[r2SCAN+rVV10] wurtzite Zn0.67Mg0.33O with Zr on 4.17% of the cation sites and compensating vacancies on 4.17% of the cation sites, stress-free, one quasi-random Zn28Mg16Zr2O48 cell: crystal density = 4.682 g cm⁻³, effective polar phonon frequency (⊥ c) = 442 cm^-1, effective frequency of polar phonons polarized along c = 323 cm^-1
[r2SCAN+rVV10] wurtzite Al0.75Sc0.25N with La on 8.33% of the cation sites, stress-free, one quasi-random Al32Sc12La4N48 cell: crystal density = 3.809 g cm⁻³, effective polar phonon frequency (⊥ c) = 551 cm^-1, effective frequency of polar phonons polarized along c = 446 cm^-1
[r2SCAN+rVV10] Ga-substituted polar orthorhombic ZrO2 with Ga on 6.25% of cation sites and 1.56% of the O sites vacant to compensate it, (001) thin film under -3% biaxial strain, one quasirandom Zr30Ga2O63 supercell: crystal density = 6.228 g cm⁻³, effective polar phonon frequency ω_eff = 302 cm^-1
[r2SCAN+rVV10] P42/nmc-phase ZrO2 with 12.5% Si on the cation sublattice, dopants filling neighbouring cation planes one by one, the planes normal to the b axis of the polar phase, Zr28Si4O64 periodic cell, no epitaxial constraint, relaxed lattice: crystal density = 5.880 g cm⁻³, effective polar phonon frequency ω_eff = 283 cm^-1
[r2SCAN+rVV10] hexagonal wurtzite GaN containing scandium on 50% of cation sites, arranged as whole columns along [0001], Ga24Sc24N48 periodic cell, no epitaxial constraint, relaxed lattice: crystal density = 4.678 g cm⁻³, effective polar phonon frequency (⊥ c) = 537 cm^-1, effective frequency of polar phonons polarized along c = 440 cm^-1
[DFT (PBEsol)] ditantalum nitride (Ta2N) in P-3m1, #164, tungsten atoms randomly occupying tantalum lattice sites, concentration 5% on the tantalum sublattice, 3.0 per 100 sites overall: crystal density = 15.9 g cm⁻³, relative volume difference from the pristine crystal with the same number of sites (uncertain by 0.5 percentage points or more) = -0.5 %
[r2SCAN+rVV10] Sc-doped m-Hf0.5Zr0.5O2 (space group P21/c), 6.25 cat.% Sc, with 1.56% compensating and 1.56% uncompensated vacancies on the O sites, unstressed, disorder represented by a single Hf15Zr15Sc2O62 quasirandom cell: crystal density = 7.693 g cm⁻³, effective polar phonon frequency ω_eff = 350 cm^-1
[r2SCAN+rVV10] polar orthorhombic (Pca21) Hf0.5Zr0.5O2 with Pb on 6.25% of the cation sites and compensating vacancies on 3.12% of the O sites, stress-free, one quasi-random Hf15Zr15Pb2O62 cell: crystal density = 8.356 g cm⁻³, effective polar phonon frequency ω_eff = 298 cm^-1
[r2SCAN+rVV10] wurtzite GaN co-doped with Zn (16.7% of cation sites) and Ti (16.7% of cation sites), (0001) thin film under -2% biaxial strain, one quasirandom Ga32Zn8Ti8N48 supercell: crystal density = 5.855 g cm⁻³, effective polar phonon frequency (⊥ c) = 557 cm^-1, effective frequency of polar phonons polarized along c = 522 cm^-1
[r2SCAN+rVV10] As-doped wurtzite Al0.75Sc0.25N (4.17% anion substitution), unstressed, disorder represented by a single Al36Sc12N46As2 quasirandom cell: crystal density = 3.445 g cm⁻³, effective polar phonon frequency (⊥ c) = 595 cm^-1, effective frequency of polar phonons polarized along c = 501 cm^-1
[DFT (PBEsol)] Mo80Al20 (amorphous), rapidly cooled from the liquid state (remark: one sample is partly crystalline; not fully relaxed; a learned potential made the glass): volumetric mass density = 8.81 g cm⁻³
[rev-vdW-DF2] solid Ti(C13H15)(C7H7) (C13H15 has SMILES CC(C)(C)[c-]1ccc2ccccc21, C7H7 has SMILES C1=CC=C[CH-]C=C1), molecular solid, P21/c, 4 f.u. per primitive cell, assumed isostructural with the zirconium analogue: calculated density = 1.354 g cm⁻³, unique-axis length = 11.077 Å
[r2SCAN+rVV10] La2O3 (amorphous) (remark: a learned potential made the glass): volumetric mass density = 6.22 g cm⁻³
[rev-vdW-DF2] solid C10H32Si6 (SMILES C[SiH]1[Si](C)(C)[Si](C)(C)[SiH](C)[Si](C)(C)[Si]1(C)C), molecular solid, P21/c, 2 f.u. per primitive cell: calculated density = 1.045 g cm⁻³, unique-axis length = 15.669 Å, lowest optical phonon frequency at Γ = 32 cm^-1
[r2SCAN+rVV10] Ba-doped monoclinic HfO2 (P21/c) with Ba on 9.38% of cation sites and charge-compensating vacancies on 4.69% of O sites, unstressed, disorder represented by a single Hf29Ba3O61 quasirandom cell: crystal density = 9.668 g cm⁻³, effective polar phonon frequency ω_eff = 319 cm^-1
[rev-vdW-DF2] solid Zr(mmp)2(OtBu)2, molecular crystal, space group P212121, 4 formula units per primitive cell, an ordered model of a disordered crystal: calculated density = 1.293 g cm⁻³, shortest lattice parameter = 9.896 Å, second-shortest cell length = 10.727 Å, longest cell axis length = 21.473 Å
[r2SCAN+rVV10] Bi-doped monoclinic Hf0.5Zr0.5O2 (P21/c) with Bi on 18.8% of cation sites and charge-compensating vacancies on 4.69% of O sites, unstressed, disorder represented by a single Hf13Zr13Bi6O61 quasirandom cell: crystal density = 8.171 g cm⁻³, effective polar phonon frequency ω_eff = 311 cm^-1
[r2SCAN+rVV10] monoclinic Hf0.5Zr0.5O2 (P21/c) alloyed with Al and W at 6.25% and 3.12% of the metal sites, respectively, unstressed, disorder represented by a single Zr15Hf14Al2WO64 quasirandom cell: crystal density = 7.759 g cm⁻³, effective polar phonon frequency ω_eff = 345 cm^-1
[r2SCAN+rVV10] Si-substituted wurtzite AlN (cation-site fraction 6.25%) with compensating cation vacancies (cation-site fraction 2.08%), (0001) thin film under -1% biaxial strain, one quasirandom Al44Si3N48 supercell: crystal density = 3.314 g cm⁻³, effective polar phonon frequency (⊥ c) = 685 cm^-1, effective frequency of polar phonons polarized along c = 630 cm^-1
[rev-vdW-DF2] solid Sc(C5HMe4)2(allyl) (C5HMe4 has SMILES Cc1c(C)c(C)[cH-]c1C), molecular solid, P21/c, 4 f.u. per primitive cell: calculated density = 1.219 g cm⁻³, unique-axis length = 14.609 Å
[r2SCAN+rVV10] Gd-substituted polar orthorhombic ZrO2 with Gd on 12.5% of cation sites and 3.12% of the O sites vacant to compensate it, unstressed, disorder represented by a single Zr28Gd4O62 quasirandom cell (remark: a more distorted form of the stress-free polar phase is lower): crystal density = 6.202 g cm⁻³, effective polar phonon frequency ω_eff = 280 cm^-1
[rev-vdW-DF2] solid Nb(acac)(OMe)2Cl2, molecular solid, P21/c, 4 f.u. per primitive cell: calculated density = 1.755 g cm⁻³, unique-axis length = 11.593 Å
[r2SCAN+rVV10] wurtzite-structure Al0.75Sc0.25N with 6.25% anion-site occupancy by oxygen and 2.08% charge-compensating metal-site vacancies, (0001) thin film under +3% biaxial strain, one quasirandom Al35Sc12N45O3 supercell: crystal density = 3.244 g cm⁻³, effective polar phonon frequency (⊥ c) = 585 cm^-1, effective frequency of polar phonons polarized along c = 473 cm^-1
[r2SCAN+rVV10] tetragonal (P42/nmc) ZrO2 with Ge on 6.25% of the cation sites and uncompensated vacancies on 3.12% of the O sites, stress-free, one quasi-random Zr30Ge2O62 cell: crystal density = 5.998 g cm⁻³, effective polar phonon frequency ω_eff = 233 cm^-1
[r2SCAN+rVV10] cerium-doped Hf0.5Zr0.5O2, monoclinic P21/c polymorph, 6.25% cation-site doping, epitaxially strained to the (001) plane of the polar phase at +1% biaxial strain, in its own lowest-energy orientation, single Hf15Zr15Ce2O64 SQS: crystal density = 7.870 g cm⁻³, effective polar phonon frequency ω_eff = 330 cm^-1
[r2SCAN+rVV10] wurtzite GaN co-doped with Mg (16.7% of cation sites) and Si (16.7% of cation sites), (0001) thin film under +2% biaxial strain, one quasirandom Ga32Mg8Si8N48 supercell: crystal density = 5.027 g cm⁻³, effective polar phonon frequency (⊥ c) = 526 cm^-1, effective frequency of polar phonons polarized along c = 523 cm^-1
[r2SCAN+rVV10] Ca-substituted polar orthorhombic HfO2 with Ca on 3.12% of cation sites and 1.56% of the O sites vacant to compensate it, (001) thin film under -2% biaxial strain, one quasirandom Hf31CaO63 supercell: crystal density = 10.545 g cm⁻³, effective polar phonon frequency ω_eff = 326 cm^-1
[rev-vdW-DF2] solid Ti(C5Me5)(C5H7N2)Cl2 (C5H7N2 has SMILES Cc1cc(C)[n-]n1), molecular crystal, space group P-1, 2 formula units per primitive cell: calculated density = 1.428 g cm⁻³
[r2SCAN+rVV10] tetragonal (P42/nmc) Hf0.5Zr0.5O2 with Si on 3.12% of the cation sites and uncompensated vacancies on 3.12% of the O sites, stress-free, one quasi-random Zr16Hf15SiO62 cell: crystal density = 8.113 g cm⁻³, effective polar phonon frequency ω_eff = 209 cm^-1
[rev-vdW-DF2] solid C5H10Si (SMILES C#C[Si](C)(C)C), molecular crystal, P21, Z = 6 (primitive cell): calculated density = 0.966 g cm⁻³, unique-axis length = 5.578 Å, lowest optical phonon frequency at Γ = 26 cm^-1
[r2SCAN+rVV10] w-GaN:Sc with Sc at 41.7% of cation sites, located in every other (0001) cation plane, Ga28Sc20N48 periodic cell, no epitaxial constraint, relaxed lattice: crystal density = 4.860 g cm⁻³, effective polar phonon frequency (⊥ c) = 531 cm^-1, effective frequency of polar phonons polarized along c = 479 cm^-1
[rev-vdW-DF2] In(acac)3 crystal, molecular solid, P21/c, 4 f.u. per primitive cell, assumed isostructural with the chromium analogue: calculated density = 1.618 g cm⁻³, unique-axis length = 7.478 Å, lowest optical phonon frequency at Γ = 2 cm^-1